First-principles data

Ni4Al3Sn (Im-3m) by PBEsol → DOS near EF (about ±0.4 eV) 0.384 states/eV per atom
VCo4Ni3Si4 (Pm), neutral Si on the Ni site (site 3 of 3), 24-atom simulation cell by PBE → DOS near EF (about ±0.4 eV) 0.756 states/eV per atom
MnP-type PdGe (Pnma), (0 1 0) slab, t_film = 7.2 Å by PBE → DOS near EF (about ±0.4 eV) 0.433 states/eV per atom
face-centered cubic Ir, neutral N at an interstitial site, 27-atom simulation cell by r²SCAN → DOS near EF (about ±0.4 eV) 0.874 states/eV per atom
SrAl4 (I4/mmm) by r²SCAN → DOS near EF (about ±0.4 eV) 0.253 states/eV per atom
InVP2Br2 (P-6m2), Si at the P position, 12.5% Si-doped by PBE+D3(BJ) → DOS near EF (about ±0.4 eV) 0.547 states/eV per atom
rutile VO2 (P42/mnm) by PBEsol → DOS near EF (about ±0.4 eV) 0.536 states/eV per atom, spin polarization near the Fermi level 71.50 %, max. atomic spin moment ms 0.802 μB
cubic Ti2C by vdW-DF-C09 → DOS near EF (about ±0.4 eV) 0.522 states/eV per atom
NbWS2Se2 (P-6m2), neutral Li at an interstitial site, 24-atom simulation cell by PBE+D3(BJ) → DOS near EF (about ±0.4 eV) 0.331 states/eV per atom
ordered Mo0.25W0.75GeSi (I4mm), In at the Si position (next to 5 Ge, 1 Mo and 4 W), 25% In-doped by WC → DOS near EF (about ±0.4 eV) 0.269 states/eV per atom
TaSnSe4 (P-3m1) by PBE+D3(BJ) → DOS near EF (about ±0.4 eV) 0.315 states/eV per atom
Zn (Cmcm) by PBEsol → DOS near EF (about ±0.4 eV) 0.202 states/eV per atom, intraband plasma frequency ωp (isotropic average) 9.259 eV, ρ × λ (directional average) 9.098 10⁻¹⁶ Ω m² [measured: Zn (P63/mmc): plasma energy 10.01 eV]
Mg5Au (R32) by PBEsol (remark: doubtful) → DOS near EF (about ±0.4 eV) 0.344 states/eV per atom
Zr2CSn MAX phase (P6_3/mmc), Sc at the Zr position, 6.25% Sc-doped by r²SCAN → DOS near EF (about ±0.4 eV) 0.362 states/eV per atom
Ti4FeCo3 (Im-3m) by PBE → DOS near EF (about ±0.4 eV) 0.835 states/eV per atom, spin polarization near the Fermi level 31.80 %, max. atomic spin moment ms 0.834 μB
Al2B2P3N (Pm) by PBEsol → DOS near EF (about ±0.4 eV) 0.094 states/eV per atom, AlBN2–AlBP2 mixing energy (Pmc21 endmembers as reference) 134.9 meV/atom